First-principles data

ZrCp(NMe2)3 adsorbed on Ge(100)-(2×1), with one OH and one H on each dimer, and every OH on the same side of the row, coverage 0.78 per nm², intact
functional: RPBE-D3//r2SCAN+rVV10
remark: not checked against measurements; at best metastable, as a reacted form is lower in r2SCAN+rVV10
E_ad (negative values indicate attraction to the surface): -0.75 eV

hydroxylated wz-ZnO(0001) with 5.6 OH per nm² in bridging positions, band of the Hf-O stretch of O bonded to Hf and Zn (one mode per cell) at the reacting site after the step O-H* + HfCl4 → O-HfCl3* + HCl, 1.1 nm² cell
functional: r2SCAN+rVV10
remark: the slab has an unscreened polarization field; the product may have lower forms
⟨d⟩ of the stretching bonds: 1.854 angstrom
longitudinal Cartesian force constant between the bonded atoms: 30.6 eV/Å²

clean anatase TiO₂(101), surface Ti atom (bonded to 5 O, and to O of the adsorbate; 0.9 Å below the adsorbate-free surface's top heavy atom; one of 2 alike) beside intact adsorbed acetylacetone (enol), coverage 0.86 per nm²
functional: r2SCAN ΔSCF on r2SCAN+rVV10 geometries
remark: less sure for a transition metal in a compound
initial-state contribution to the substrate-referenced titanium 2p3/2 binding-energy shift: -0.36 eV

β-ZrF₄(100) with one ZrF₄ adunit, ligand transfer F* + BCl3 → Cl* + BFCl2, which hands Cl to the added Zr atom (originally bonded to 6 F), 1.54 nm² cell
functional: rev-vdW-DF2//r2SCAN+rVV10
remark: not checked against measurements
ΔE_ads before reaction (negative if bound): -0.45 eV
energy of reaction between the separated reactants and the separated products: -0.26 eV
ΔE from separated reactants to adsorbed products, prior to desorption: -0.43 eV
ΔE_des of the gaseous product: 0.17 eV

β-Ga₂O₃ (No. 12), sulfur-oxygen pair (S_O–Oᵢ), charge 0, at a 3-fold site of O, Cs symmetry
functional: PBEsol at r2SCAN's lattice
length of the defect's O-S bond: 1.556 angstrom

the reaction CH2CCH* → CHCCH* + H* on Hf/N-terminated HfN(100)
functional: harmonic transition-state theory on rev-vdW-DF2
remark: this method missed its lab check on barriers
log10 of the forward rate constant in s⁻¹ at 200 °C: 1.1
log10 of the forward rate constant in s⁻¹ at 300 °C: 3.2
log10 of the forward rate constant in s⁻¹ at 400 °C: 4.6
log10 of the site-normalized backward rate constant in s⁻¹ at unit coverages, 300 °C: 4.1

reactant complex (RC) of the protolysis YCl₃(g) + H₂O₂(g) → Y(OOH)Cl₂(g) + HCl(g), singlet
functional: ωB97X-D3(BJ)
entropy difference ΔS vs. free reactants (298 K, 1 bar): -140.2 J/(mol K)
overall charge on the first reactant's atoms by Hirshfeld (stockholder) partitioning: -0.32 e

elementary step N₂H₄(ad) → NH₂NH(ad) + H(ad) on acac-modified Mo(321) (ligand density 1.8 nm⁻²), 1.67 nm² cell, acac: acetylacetonate
functional: r2SCAN+rVV10//rev-vdW-DF2
remark: not checked against measurements; the layer has a lower arrangement that the search missed
reaction energy relative to isolated adsorbed species, without coadsorbate interactions: -1.44 eV

surface dissociation step SiF₂N(CH₃)₂* + * → SiFN(CH₃)₂* + F* on Si/Ti-terminated Ti₅Si₃(0001)
functional: RPBE//rev-vdW-DF2
remark: the program warned about an electronic state; the barrier may be too low, as DFT didn't follow the whole path
E_TS − E_IS, with the adsorbed reactant as initial state: 0.57 eV

a-InGaZnO (In:Ga:Zn = 1:1:2), O atom (bonded to 1 In, 1 Ga and 2 Zn; 3.40 Å from the defect) at interstitial H (charge -1; as a hydroxyl; nearest metals Zn at 2.5 Å, Zn at 2.6 Å, Ga at 2.7 Å, In at 2.9 Å and Zn at 3.0 Å)
functional: r2SCAN
remark: not checked against measurements; a learned potential made the glass; metals trap two of the electrons, and in HSE06 such forms are almost never as stable as charge +1; includes a lasting rearrangement of the glass; without the cell's charged background, about 0.2 eV higher per unit of positive charge; with the core hole its sign may differ
initial-state ΔBE(O 1s) vs. the O mean in the defect-free film: -0.23 eV
initial-state O 1s core-level binding energy shift relative to the same atom in the defect-free structure: 0.08 eV

gaseous Ge(O)Me, name: methyloxogermanium
functional: binary-encounter-Bethe (BEB) theory on G0W0 levels//ωB97X-D3(BJ)
remark: not checked against measurements
total electron ionization cross section at 10 eV: 0.0728 Å²
total electron ionization cross section at 12 eV: 0.468 Å²
total electron ionization cross section at 15 eV: 1.39 Å²
total electron ionization cross section at 20 eV: 3.31 Å²
total electron ionization cross section at 30 eV: 5.92 Å²
total electron ionization cross section at 50 eV: 8.00 Å²

amorphous In-Ga-Zn oxide (In:Ga:Zn = 1:4:1), O atom (bonded to 3 Ga; 3.33 Å from the defect) at interstitial H (charge -1; as a hydroxyl; nearest metals Zn at 2.4 Å, Ga at 2.4 Å, Ga at 2.4 Å, Ga at 2.5 Å and Ga at 2.7 Å)
functional: r2SCAN
remark: not checked against measurements; a learned potential made the glass; metals trap two of the electrons, and in HSE06 such forms are almost never as stable as charge +1; includes a lasting rearrangement of the glass; without the cell's charged background, about 0.2 eV higher per unit of positive charge; with the core hole its sign may differ
initial-state ΔBE(O 1s) vs. the O mean in the defect-free film: -0.31 eV
initial-state O 1s core-level binding energy shift relative to the same atom in the defect-free structure: -0.62 eV

4H-SiC, titanium-hydrogen pair (Ti_Si–Hᵢ), in its lowest form at each charge
functional: r2SCAN
remark: not checked against measurements
(1−/1+) defect level above the top of the valence band: 1.43 eV
pressure coefficient of the (+1/-1) transition level relative to the valence band maximum: -6 meV/GPa
d[E_C − ε(+1/-1)]/dP: 8 meV/GPa

TiN(111), with a full layer of NH in the places of the next N, reaction N-H* + Ta(NMe2)5 → N-Ta(NMe2)4* + HNMe2 (first ligand exchange), 0.93 nm² cell
functional: r2SCAN+rVV10
remark: this method missed its lab check on barriers; crowded by its periodic images; includes a rearrangement after desorption; the path was followed in a higher electronic state
energetic span of the reaction path, desorption included (largest rise from any state to a later one): 1.94 eV

(0001)-oriented β-Si₃N₄ covered by OH and NH species at respective areal densities of 6.0 and 6.0 per nm², etch step (*N)2(*NH)SiF + HF(g) → (*N)(*NH)SiF2 + *NH (HF breaking the Si-N back bond (to *N)), 1.50 nm² cell
functional: HSE06-D3(BJ)//r2SCAN+rVV10 with a CCSD(T) cluster correction
remark: not checked against measurements; the surface is metastable, as it has a lower form
ΔE_ads prior to reaction (< 0 when bound): -0.51 eV

amorphous phase of Y₂O₃, reaction Y-O + NH3 → Y-NH2 + H-O of one molecule with one Y-O bond, at one 2.33 Å bond picked for a low product, with the attacked Y bonded to 7 O, and the leaving O to 4 Y at angles of 103°, 132° and 139° to the bond
functional: rev-vdW-DF2 on r2SCAN+rVV10 geometries
remark: the same calculation in r2SCAN+rVV10 missed its lab check on reaction energies; a learned potential made the glass; other bonds change too; the search is unsure in glasses with a metal; includes a lasting rearrangement of the glass
Δ_rE relative to the infinitely separated molecule and glass, negative if exoergic: -0.38 eV

dissociation of Al(CH₃CH(CH₂)CH₃)(CH₂CHCH₂)* into Al(CH₂CHCH₂)* and CH₃CH(CH₂)CH₃* on Al-terminated Ni₂Al₃(101̄1)
functional: rev-vdW-DF2
remark: this method puts whole depositions too far uphill
reaction energy relative to isolated adsorbed species, without coadsorbate interactions: -0.20 eV

gaseous ScCl3(CO), name: carbonyltrichloroscandium
functional: binary-encounter-Bethe (BEB) theory on G0W0 levels//ωB97X-D3(BJ)
remark: not checked against measurements
total electron ionization cross section at 100 eV: 15.8 Å²
total electron ionization cross section at 200 eV: 12.5 Å²
total electron ionization cross section at 500 eV: 7.29 Å²
total electron ionization cross section at 1000 eV: 4.41 Å²

amorphous In-Ga oxide (In:Ga = 3:1), O atom (of those within 4 Å) whose 1s level changes most at an O vacancy holding one H (charge +1)
functional: LAK ΔSCF on r2SCAN geometries
remark: not checked against measurements; a learned potential made the glass; some sites aren't minima in HSE06; some sites include a lasting rearrangement of the glass
1σ scatter in ΔE_B(O 1s) over 24 sites: 0.37 eV

Si–Ge bond oxidation in Si(OH)F₂-GeH₃ (SiGe model cluster) by aqueous HO₂⁻, 3 further explicit waters, etchant at 1 mol/L, multistep oxidation
functional: r2SCAN-D4/SMD//B3LYP-D4
remark: this method missed its lab check; no saddle was found, so a constrained structure stands in for it
relative Gibbs energy of TS1 (Si-O formation, 25 °C, separated reactants taken as zero): 6.6 kJ mol⁻¹

a-Ga-Zn-O (cation ratio Ga:Zn = 5:1), O atom (neighbours Ga at 1.82 Å (which has 4 O), Ga at 1.90 Å (4 O), Zn at 2.03 Å (4 O)), defect-free, quenched sample 4
functional: r2SCAN ΔSCF
remark: not checked against measurements; a learned potential made the glass
O 1s core-level binding energy shift relative to the O average in the defect-free film: 0.00 eV

breaking of the Si-O bond in a cluster model of SiO₂, Si(OH)₂F-OSi(OH)₃, on reaction with HF in the aqueous phase, 2 further explicit waters, etchant at 1 mol/L, associative path
functional: ωB97M-V/C-PCM//B3LYP-D4
remark: this method missed its lab check
effective activation Gibbs energy at 25 °C (maximum rise above the lowest preceding minimum, reactants included): 49.5 kJ mol⁻¹
log10 of the reaction rate per bond in 1/s from the Eyring equation at 25 °C with 1 M etchant: 4.1

reaction Co(iPr-dad)2* → Co(CH3CH(CH3)NCHCNCH(CH3)CH3)(iPr-dad)* + H* on Co/Si-terminated CoSi(100) precovered with 10.2 H per nm², 1.56 nm² cell, iPr-dad: 1,4-diisopropyl-1,4-diazabutadiene
functional: r2SCAN+rVV10//rev-vdW-DF2
remark: the same calculation in rev-vdW-DF2 missed its lab check on clean surfaces' barriers; the energy of spin polarization is rev-vdW-DF2's; the slab's lower magnetic state isn't used
E_TS − E_IS, with the adsorbed reactant as initial state: 1.64 eV

aqueous conversion of [Ti(NH2OH)(H2O)5]³⁺ (octahedral, doublet, ligand bound by 1 O on N, protonated at amine N) to [Ti(NH2OH)(H2O)6]³⁺ (capped trigonal prismatic, doublet, ligand bound by 1 O on N, protonated at amine N), balanced by liquid water; ligand, in any protonation state: hydroxylamine
functional: PBE0-D3(BJ)/SMD//B3LYP-D4 with no outer waters
remark: not checked against measurements
standard ΔG at 25 °C: 26.7 kJ mol⁻¹

zinc-blende SiGe (F-43m), B on Si's site next to a vacancy of Si, an ordered alloy, net spin 0 μB at charge +1 and 1 μB at charge 0
functional: HISS
remark: the same atoms are lower as another defect; such values missed their lab check
vertical optical emission energy, conduction band to defect, charge +1 before capture: 0.97 eV
vertical optical transition energy for electron ionization at q = 0: 1.22 eV
vertical PL energy, valence band hole captured by the defect at q = 0: 0.13 eV
E_abs for hole photoemission to the valence band from q = +1 (vertical): 0.38 eV

In_6 cluster on monolayer MoTe₂, lowest form found, unreacted with the surface
functional: rev-vdW-DF2
remark: the same calculation in r2SCAN+rVV10 missed its lab check
energy gain per atom on clustering of isolated adatoms (positive if clustering is favourable): 0.58 eV
E_(N−1) + E_1 − E_N (adsorbed clusters and isolated adatom): 0.86 eV
cluster binding energy per atom with respect to atoms in vacuum (> 0 if bound): 1.76 eV
fragmentation energy into adsorbed clusters of 4 and 2 atoms: 1.05 eV
fragmentation energy into adsorbed clusters of 3 and 3 atoms: 1.59 eV

Ru(0001) with 0.25 ML of O in hcp hollows, (2×2), band of the W-F stretch of F bonded to W (one mode per cell) at the reacting site after the step WF6 → WF5* + F*, 1.0 nm² cell
functional: rev-vdW-DF2
remark: not checked against measurements; the product may have lower forms
out-of-plane IR intensity per cell: 23 km/mol

gaseous GeMe3(dmae), name: (2-dimethylaminoethoxy)trimethylgermane
functional: binary-encounter-Bethe (BEB) theory on Hartree-Fock orbitals with an ωB97M-V threshold
remark: this method missed its lab check
peak electron-impact TICS: 26.0 Å²

Nb₂N (No. 162), hafnium diffusion by exchange with a vacancy, on Nb's site, paired with a vacancy of Nb
functional: r2SCAN
remark: not checked against measurements; activation energies built on it missed their lab check
migration energy in the (001) plane: 3.14 eV
upper bound on the migration barrier for three-dimensional diffusion: 3.75 eV
highest transition-state energy among the impurity hops, referenced to the ground-state impurity–vacancy complex: 3.03 eV

Ir(111) (clean surface), ordered monolayer of the amine C4H11N (R-NH2 → RNH2*, R = butyl), 3.93 molecules per nm², 1 per cell
functional: rev-vdW-DF2
remark: this kind of calculation missed its lab check; such changes were mostly too negative
change in work function after coating (Δφ): -3.10 eV

HfZrO4 (Pc), Al on Hf's site next to Ga on Hf's site, polar orthorhombic phase, Hf and Zr in alternate (001) planes, charge -2, atom: Ga with 6 O at 1.94 to 2.28 Å, part of the defect
functional: PBEsol ΔSCF on r2SCAN geometries
remark: such values missed their lab check, which had only other elements
Ga 2p core-level shift with respect to Ga_Hf in the -1 charge state: -0.16 eV

missing Si atom close to the Al₂O₃/Si(001) heterointerface, 8.6 Å into the Si from interface 1, the upper (001) face of Si against Al2O3, at a site bonded to 4 Si
functional: HISS
remark: one site in one model; a nearby site is lower; a lower state of another sort isn't counted; the defect moves or rebonds away from this site; the same calculation in HSE06 missed its lab check
effective correlation energy U for defect charge q = 0: 0.32 eV
effective correlation energy U for defect charge q = -1: 0.61 eV